According to harmonic transition-state theory on optB88-vdW//rev-vdW-DF2, the reaction RhO(Cp)* → RhO* + (Cp)* on Rh(100) (remark: the same calculation in rev-vdW-DF2 missed its lab check on barriers; a bond is so stretched that an adsorbate may be little more than its pieces) has a decadic logarithm of the forward rate coefficient in s⁻¹ at 200 °C of 5.8, a decadic logarithm of the forward rate coefficient in s⁻¹ at 300 °C of 7.0 and a decadic logarithm of the forward rate coefficient in s⁻¹ at 400 °C of 7.8.
According to harmonic transition-state theory on RPBE//rev-vdW-DF2, the cyclo[C(CH2CH3)CH2CH2CH2CH](a) → cyclo[C(CH2CH3)CH2CH2CHCH](a) + H(a) step on a Ni2Al3(10-11) slab with Al termination has a decadic logarithm of the forward rate coefficient in s⁻¹ at 200 °C of 3.4, a decadic logarithm of the forward rate coefficient in s⁻¹ at 300 °C of 5.1, a decadic logarithm of the forward rate coefficient in s⁻¹ at 400 °C of 6.3, a log10 of the reverse rate constant in s⁻¹ at 300 °C, per site at unit coverages of 4.7 and a log10 γ at 300 °C, γ = reaction probability per gas-surface collision of -9.6.
At the harmonic transition-state theory on rev-vdW-DF2 level, the reaction Ru(C6H6)(tmm)* → Ru(CH2C(CH)CH2)(C6H6)* + H* on Ru(0001) precovered with 7.5 NH per nm² (1.59 nm² cell, tmm: trimethylenemethane) (remark: this method missed its lab check on clean surfaces' barriers; the layer has a lower arrangement that the search missed; may be too fast, as any rise to the separated fragments isn't counted) shows a decadic logarithm of the forward rate coefficient in s⁻¹ at 200 °C of 6.2, a decadic logarithm of the forward rate coefficient in s⁻¹ at 300 °C of 7.3 and a decadic logarithm of the forward rate coefficient in s⁻¹ at 400 °C of 8.1.
At the harmonic transition-state theory on r²SCAN+rVV10//rev-vdW-DF2 level, the dissociation of adsorbed CoH(PF3)4 into adsorbed CoH(PF3)3 and PF3 on Si-terminated CoSi2(111) with 8.1 preadsorbed H atoms per nm² (A = 1.49 nm²) (remark: the same calculation in rev-vdW-DF2 missed its lab check on clean surfaces' barriers; the layer has a lower arrangement that the search missed; only an estimate, as no saddle converged; may be too fast, as any rise to the separated fragments isn't counted) shows a decadic logarithm of the forward rate coefficient in s⁻¹ at 200 °C of -5.7, a decadic logarithm of the forward rate coefficient in s⁻¹ at 300 °C of -2.6, a decadic logarithm of the forward rate coefficient in s⁻¹ at 400 °C of -0.4 and a log10 of the reactive uptake coefficient at 300 °C, excluding site blocking by the layer of -14.2.
At the harmonic transition-state theory on optB88-vdW//rev-vdW-DF2 level, the decomposition of SiH2Cl2* to SiH2Cl* + Cl* over silicon-terminated tetragonal WSi2(112) with preadsorbed bromine (6.4 atoms/nm²) (A = 1.24 nm²) (remark: the same calculation in rev-vdW-DF2 missed its lab check on clean surfaces' barriers; the surface itself rearranges; an adsorbed state may be short-lived; the layer has a lower arrangement that the search missed) shows a decadic logarithm of the forward rate coefficient in s⁻¹ at 200 °C of -9.9, a decadic logarithm of the forward rate coefficient in s⁻¹ at 300 °C of -6.2 and a decadic logarithm of the forward rate coefficient in s⁻¹ at 400 °C of -3.5.
At the harmonic transition-state theory on rev-vdW-DF2 level, Al(C2H5)3Cl_ads → Al(C2H5)3_ads + Cl_ads on aluminum-terminated NiAl(100) (remark: this method missed its lab check on barriers) shows a decadic logarithm of the forward rate coefficient in s⁻¹ at 200 °C of 7.0, a decadic logarithm of the forward rate coefficient in s⁻¹ at 300 °C of 8.2, a decadic logarithm of the forward rate coefficient in s⁻¹ at 400 °C of 8.9 and a log10 of the reverse rate constant in s⁻¹ at 300 °C, per site at unit coverages of 7.1.
According to harmonic transition-state theory on rev-vdW-DF2, the reaction ScCp2Cl* → ScCp2* + Cl* on Al/Sc-terminated Al3Sc(111) precovered with 15.3 Al per nm² (2.03 nm² cell) (remark: this method missed its lab check on clean surfaces' barriers; the surface itself rearranges; the layer rearranges into a higher form than its reference, and a lower one may exist; only an estimate, as no saddle converged; may be too fast, as any rise to the separated fragments isn't counted) has a decadic logarithm of the forward rate coefficient in s⁻¹ at 200 °C of 4.8, a decadic logarithm of the forward rate coefficient in s⁻¹ at 300 °C of 6.2, a decadic logarithm of the forward rate coefficient in s⁻¹ at 400 °C of 7.1 and a log10 γ at 300 °C, γ = reaction probability per gas-surface collision of 0.0.
According to harmonic transition-state theory on rev-vdW-DF2, CH3N(CH2)CH2* → CH2N(CH2)CH2* + H* on η2-CuAl(001) (Al/Cu-terminated, axis convention b < c < a) (remark: this method missed its lab check on barriers) has a decadic logarithm of the forward rate coefficient in s⁻¹ at 200 °C of 0.0, a decadic logarithm of the forward rate coefficient in s⁻¹ at 300 °C of 2.3, a decadic logarithm of the forward rate coefficient in s⁻¹ at 400 °C of 4.0 and a log10 of the reverse rate constant in s⁻¹ at 300 °C, per site at unit coverages of 7.0.
According to harmonic transition-state theory on optB88-vdW//rev-vdW-DF2, the reaction SiH4* → SiH3* + H* on Mo(110) precovered with 6.2 I per nm² (1.12 nm² cell) (remark: the same calculation in rev-vdW-DF2 missed its lab check on clean surfaces' barriers; the layer rearranges into a higher form than its reference, and a lower one may exist; it may split as it lands; the saddle is mainly another motion than the bond's breaking) has a decadic logarithm of the forward rate coefficient in s⁻¹ at 200 °C of 13.0, a decadic logarithm of the forward rate coefficient in s⁻¹ at 300 °C of 13.1 and a decadic logarithm of the forward rate coefficient in s⁻¹ at 400 °C of 13.1.
At the harmonic transition-state theory on r²SCAN+rVV10//rev-vdW-DF2 level, the reaction cyclo[C(CH2CH3)CH2CH2CH2CH2]* → cyclo[C(CH2CH3)CH2CH2CH2CH]* + H* on Ir(100) (remark: the same calculation in rev-vdW-DF2 missed its lab check on barriers) shows a decadic logarithm of the forward rate coefficient in s⁻¹ at 200 °C of 11.7, a decadic logarithm of the forward rate coefficient in s⁻¹ at 300 °C of 11.9, a decadic logarithm of the forward rate coefficient in s⁻¹ at 400 °C of 12.1 and a log10 of the reverse rate constant in s⁻¹ at 300 °C, per site at unit coverages of 3.7.
According to harmonic transition-state theory on optB88-vdW//rev-vdW-DF2, the reaction Ni(CH2CHCH2)2* → Ni(CH2CHCH2)(CH2CCH2)* + H* on Si-terminated NiSi2(111) precovered with 2.6 N(CH3)2 per nm² (A = 1.15 nm²) (remark: the same calculation in rev-vdW-DF2 missed its lab check on clean surfaces' barriers; the barrier may be too low, as DFT didn't follow the whole path; may be too fast, as any rise to the separated fragments isn't counted) has a decadic logarithm of the forward rate coefficient in s⁻¹ at 200 °C of -1.2, a decadic logarithm of the forward rate coefficient in s⁻¹ at 300 °C of 1.5, a decadic logarithm of the forward rate coefficient in s⁻¹ at 400 °C of 3.4 and a log10 of the reactive uptake coefficient at 300 °C, excluding site blocking by the layer of 0.0.
According to harmonic transition-state theory on optB88-vdW//rev-vdW-DF2, the surface reaction CO2* → CO* + O* on aluminum-terminated D023-ZrAl3(110) (remark: the same calculation in rev-vdW-DF2 missed its lab check on barriers) has a decadic logarithm of the forward rate coefficient in s⁻¹ at 200 °C of 11.8, a decadic logarithm of the forward rate coefficient in s⁻¹ at 300 °C of 12.0, a decadic logarithm of the forward rate coefficient in s⁻¹ at 400 °C of 12.2, a log10 of the reverse rate constant in s⁻¹ at 300 °C, per site at unit coverages of 0.1 and a log10 γ at 300 °C, γ = reaction probability per gas-surface collision of 0.0.
According to harmonic transition-state theory on optB88-vdW//rev-vdW-DF2, the reaction Hf(CH3O)(MeCp)2(NH)* → Hf(CH3O)(MeCp)2* + NH* on Hf/N-terminated HfN(100) (remark: the same calculation in rev-vdW-DF2 missed its lab check on barriers) has a decadic logarithm of the forward rate coefficient in s⁻¹ at 200 °C of -1.6, a decadic logarithm of the forward rate coefficient in s⁻¹ at 300 °C of 0.7, a decadic logarithm of the forward rate coefficient in s⁻¹ at 400 °C of 2.3 and a log10 of the reverse rate constant in s⁻¹ at 300 °C, per site at unit coverages of 10.9.
According to harmonic transition-state theory on RPBE//rev-vdW-DF2, the reaction Ru(acac)2(CO)2* + H* → Ru(acac)(CO)2* + Hacac* on Al-terminated RuAl(100) (Hacac: acetylacetone (enol), acac: acetylacetonate) (remark: the barrier may be too low, as DFT didn't follow the whole path; the barrier may be far too high, as the path may not begin at the reactant's lowest pose; only an estimate, as no saddle converged) has a log₁₀(k1/s⁻¹), forward step, per site with θ = 1 for each adsorbed reactant, T = 200 °C of -6.1, a log₁₀(k1/s⁻¹), forward step, per site with θ = 1 for each adsorbed reactant, T = 300 °C of -2.5 and a log₁₀(k1/s⁻¹), forward step, per site with θ = 1 for each adsorbed reactant, T = 400 °C of 0.0.
At the harmonic transition-state theory on RPBE//rev-vdW-DF2 level, the reaction TiO(CH3CH(CH3)O)3* → Ti(CH3CH(CH3)O)3* + O* on N/Ti-terminated TiN(100) shows a decadic logarithm of the forward rate coefficient in s⁻¹ at 200 °C of -8.0, a decadic logarithm of the forward rate coefficient in s⁻¹ at 300 °C of -4.1 and a decadic logarithm of the forward rate coefficient in s⁻¹ at 400 °C of -1.4.
At the harmonic transition-state theory on rev-vdW-DF2 level, the loss of one H atom from adsorbed CH3CHO to the Pt(111) surface, leaving CH3CO* and H* (remark: this method missed its lab check on barriers) shows a decadic logarithm of the forward rate coefficient in s⁻¹ at 200 °C of 12.4, a decadic logarithm of the forward rate coefficient in s⁻¹ at 300 °C of 12.4, a decadic logarithm of the forward rate coefficient in s⁻¹ at 400 °C of 12.5, a log10 of the reverse rate constant in s⁻¹ at 300 °C, per site at unit coverages of 2.7 and a log10 γ at 300 °C, γ = reaction probability per gas-surface collision of -0.9.
At the harmonic transition-state theory on rev-vdW-DF2 level, the reaction Ti(CH3)2Cp2* → Ti(CH2)(CH3)Cp2* + H* on Si-terminated C54-TiSi2(111) precovered with 17.6 Ti per nm² (A = 1.82 nm²) (remark: this method missed its lab check on clean surfaces' barriers; the program warned about an electronic state; it may split as it lands; may be too fast, as any rise to the separated fragments isn't counted) shows a decadic logarithm of the forward rate coefficient in s⁻¹ at 200 °C of 10.9, a decadic logarithm of the forward rate coefficient in s⁻¹ at 300 °C of 11.2 and a decadic logarithm of the forward rate coefficient in s⁻¹ at 400 °C of 11.5.
According to harmonic transition-state theory on RPBE//rev-vdW-DF2, Si2Cl6* dissociation to SiCl2SiCl3* + Cl* over Si-precovered, Si-terminated NbSi2(10-12) (13.7 adatoms/nm²) (A = 1.53 nm²) (remark: the layer has a lower arrangement that the search missed; may be too fast, as any rise to the separated fragments isn't counted; the reactant is unbound in this method, so this means little) has a decadic logarithm of the forward rate coefficient in s⁻¹ at 200 °C of 6.4, a decadic logarithm of the forward rate coefficient in s⁻¹ at 300 °C of 7.4 and a decadic logarithm of the forward rate coefficient in s⁻¹ at 400 °C of 8.1.
According to harmonic transition-state theory on RPBE//rev-vdW-DF2, the reaction TiCpCl3* → TiCpCl2* + Cl* on Al-terminated γ-TiAl(110) precovered with 6.6 H per nm² (1.37 nm² cell) (remark: the layer rearranges into a lower form than its reference; counts from the reactant's rearranged layer; the top may be too high, as its layer is in a higher form than the reactant's; may be too fast, as any rise to the separated fragments isn't counted) has a decadic logarithm of the forward rate coefficient in s⁻¹ at 200 °C of 11.1, a decadic logarithm of the forward rate coefficient in s⁻¹ at 300 °C of 11.3 and a decadic logarithm of the forward rate coefficient in s⁻¹ at 400 °C of 11.5.
At the harmonic transition-state theory on r²SCAN+rVV10//rev-vdW-DF2 level, the reaction Zr(CH2)(CH3)Cp2* → Zr(CH3)Cp2* + CH2* on Si-terminated ZrSi2(021) (axes c < a < b) (remark: the same calculation in rev-vdW-DF2 missed its lab check on barriers) shows a decadic logarithm of the forward rate coefficient in s⁻¹ at 200 °C of 6.7, a decadic logarithm of the forward rate coefficient in s⁻¹ at 300 °C of 7.5, a decadic logarithm of the forward rate coefficient in s⁻¹ at 400 °C of 8.1 and a log10 of the reverse rate constant in s⁻¹ at 300 °C, per site at unit coverages of 7.9.
According to harmonic transition-state theory on RPBE//rev-vdW-DF2, the reaction Al(Me-amd)* → Al* + Me-amd* on Cu(111) (Me-amd: N,N'-dimethylacetamidinate) (remark: DFT didn't follow the whole path) has a decadic logarithm of the forward rate coefficient in s⁻¹ at 200 °C of -12.7, a decadic logarithm of the forward rate coefficient in s⁻¹ at 300 °C of -8.5, a decadic logarithm of the forward rate coefficient in s⁻¹ at 400 °C of -5.6 and a log10 of the reverse rate constant in s⁻¹ at 300 °C, per site at unit coverages of 11.2.
According to harmonic transition-state theory on r²SCAN+rVV10//rev-vdW-DF2, the elementary step CH3CH2CH2* → CH3CHCH2* + H* on the Al/Cu-terminated θ-CuAl2(101) surface (remark: the same calculation in rev-vdW-DF2 missed its lab check on barriers) has a decadic logarithm of the forward rate coefficient in s⁻¹ at 200 °C of -0.1, a decadic logarithm of the forward rate coefficient in s⁻¹ at 300 °C of 2.2, a decadic logarithm of the forward rate coefficient in s⁻¹ at 400 °C of 3.7 and a log10 of the reverse rate constant in s⁻¹ at 300 °C, per site at unit coverages of 7.7.
According to harmonic transition-state theory on RPBE//rev-vdW-DF2, the reaction Al(acac)(CH3)2* → Al(CH3)2* + acac* on Co(0001) (acac: acetylacetonate) (remark: a lower path, on which other bonds change too, may exist; only an estimate, as no saddle converged; further bonds break past the saddle; the reactant is unbound in this method, so this means little) has a decadic logarithm of the forward rate coefficient in s⁻¹ at 200 °C of -3.5, a decadic logarithm of the forward rate coefficient in s⁻¹ at 300 °C of -0.7 and a decadic logarithm of the forward rate coefficient in s⁻¹ at 400 °C of 1.3.
According to harmonic transition-state theory on RPBE//rev-vdW-DF2, the reaction SiH2I2* → SiH2I* + I* on Si-terminated PtSi(011) (axes b < a < c) precovered with 4.4 PF3 per nm² (A = 1.58 nm²) (remark: the layer has a lower arrangement that the search missed; the surface itself rearranges; the layer rearranges into a higher form than its reference, and a lower one may exist; the search may have missed a lower arrangement of the layer; the reactant is unbound in this method, so this means little) has a decadic logarithm of the forward rate coefficient in s⁻¹ at 200 °C of -3.9, a decadic logarithm of the forward rate coefficient in s⁻¹ at 300 °C of -1.1 and a decadic logarithm of the forward rate coefficient in s⁻¹ at 400 °C of 0.9.
At the harmonic transition-state theory on r²SCAN+rVV10//rev-vdW-DF2 level, the reaction Ni(acac)2* → Ni(CH3C(O)CHC(CH2)O)(acac)* + H* on Ni/Si-terminated NiSi(111) precovered with 1.3 acac per nm² (1.54 nm² cell, acac: acetylacetonate) (remark: the same calculation in rev-vdW-DF2 missed its lab check on clean surfaces' barriers; may be too fast, as any rise to the separated fragments isn't counted) shows a decadic logarithm of the forward rate coefficient in s⁻¹ at 200 °C of 1.5, a decadic logarithm of the forward rate coefficient in s⁻¹ at 300 °C of 3.4, a decadic logarithm of the forward rate coefficient in s⁻¹ at 400 °C of 4.8 and a log10 of the reactive uptake coefficient at 300 °C, excluding site blocking by the layer of -0.4.
According to harmonic transition-state theory on r²SCAN+rVV10//rev-vdW-DF2, cyclo[C(CH3)(NCH3)N(CH3)Si]* → SiC(CH3)(NCH3)2* on Ni(111) (remark: the same calculation in rev-vdW-DF2 missed its lab check on barriers; a bond is so stretched that an adsorbate may be little more than its pieces; probably too high; only an estimate, as no saddle converged; further bonds break past the saddle) has a decadic logarithm of the forward rate coefficient in s⁻¹ at 200 °C of -0.1, a decadic logarithm of the forward rate coefficient in s⁻¹ at 300 °C of 2.2 and a decadic logarithm of the forward rate coefficient in s⁻¹ at 400 °C of 3.8.